{"compound": "amorphous mixed oxide of indium, gallium and zinc in the atomic proportions 5:1:3", "system": "In atom (neighbours O at 2.11, 2.18, 2.19, 2.19, 2.28 and 2.52 Å; nearest metal Zn at 3.03 Å; 4.16 Å from the defect) at interstitial H (charge 0; as H on metal; nearest metals Zn at 1.7 Å, In at 2.2 Å, Zn at 2.6 Å, Ga at 3.0 Å and Ga at 3.2 Å)", "method": "DFT (r2SCAN)", "remark": "a learned potential made the glass; the structure isn't a minimum in HSE06; this form is never the stable one in HSE06", "l = 0 component of the spin population in the atom's PAW augmentation sphere [electrons]": -0.001, "p-projected spin density integrated over the atomic PAW sphere [electrons]": 0.001, "d-orbital spin population in the atom's PAW sphere [electrons]": 0.001}
{"compound": "decomposition of adsorbed SiN(C(CH3)(NCH3))(CH3) to adsorbed Me-amd and an adsorbed silicon atom on Cu(111)", "system": "Me-amd: N,N'-dimethylacetamidinate", "method": "rev-vdW-DF2", "remark": "this method missed its lab check", "forward activation barrier from the adsorbed reactant [eV]": 0.60}
{"compound": "reaction CH* → C* + H* on Mo/Si-terminated tetragonal MoSi2(110)", "method": "rev-vdW-DF2", "length of the breaking C-H bond in the transition state [Å]": 1.73, "absolute value of the transition-state imaginary frequency, frozen slab [cm^-1]": 1043, "Bader charge on the adsorbate in the transition state (net) [e]": -2.08, "zero-point energy correction to the forward activation energy [eV]": -0.16}
{"compound": "cubic Rh (elemental rhodium)", "space_group": "#225", "system": "tin replacing rhodium at the pure edge (1/2)⟨110⟩ dislocation, slip vector 1/2⟨110⟩ on (111), line sense along ⟨112⟩, one defect per 9.3 Å of dislocation length", "method": "DFT (PBEsol)", "Sn nearest-neighbour distance in bulk [Å]": 2.72, "Löwdin atomic charge on Sn (bulk) [e]": -0.22}
{"compound": "gaseous Ir(Me-amd)2⁺", "system": "singlet, cation of: bis(N,N'-dimethylacetamidinato)iridium", "method": "PBE0-D3(BJ)//ωB97X-D3(BJ)", "remark": "a ground state's spin is unsure", "singlet–triplet splitting ΔEST (triplet minus singlet, no ZPE) [eV]": 0.17}
{"compound": "monoclinic HfO2", "space_group": "P21/c", "system": "N on O's site next to Ti on Hf's site, in its lowest form at each charge", "method": "DFT (r2SCAN)", "remark": "not checked against measurements", "lowest principal value of the elastic dipole tensor for q = +3, EF = E_VBM (positive = expansive) [eV]": -7.2, "middle eigenvalue of the elastic dipole tensor, charge state +3, EF at the valence band maximum (positive for lattice expansion) [eV]": 2.4, "largest elastic dipole eigenvalue at charge +3, Fermi energy at the valence-band maximum (positive if the lattice expands) [eV]": 7.1}
{"compound": "amorphous SiO2 with 4.1 OH per nm²", "system": "reaction O-[C3H9Si]* + Hf(NO3)4 → O-Hf(NO3)3* + [C3H9Si]NO3 at a full inhibitor layer of (dimethylamino)trimethylsilane (bound by SiMe3(NMe2) + H* → SiC3H9* + C2H7N; 2.8 per nm²), less one molecule per cell,, 1.45 nm² cell, gas at 10 Pa", "method": "transition-state theory on ωB97M-V//r²SCAN+rVV10", "remark": "not checked against measurements; one patch of a glass that a learned potential made; the slab has a lower form; with estimated vibrations", "log₁₀ of the net reaction rate per surface site (s⁻¹) at 150 °C, side reactions ignored": -13.4, "log₁₀ of the net reaction rate per surface site (s⁻¹) at 250 °C, side reactions ignored": -11.5, "log₁₀ of the net reaction rate per surface site (s⁻¹) at 350 °C, side reactions ignored": -10.1}
{"compound": "[Al(C6H4NO2)(H2O)4]²⁺ in aqueous solution", "system": "octahedral, singlet, ligand bound by 1 carboxyl O and 1 ring N; ligand, in any protonation state: picolinate", "method": "ωB97M-V/SMD//B3LYP-D4 with no outer waters", "Al charge in Knizia's intrinsic atomic orbital scheme [e]": 1.52, "intrinsic atomic orbital charge on the picolinate ligand [e]": -0.43, "mean IAO charge of the aqua ligands [e]": 0.23, "IAO partial charge of the most positively charged hydrogen atom [e]": 0.460}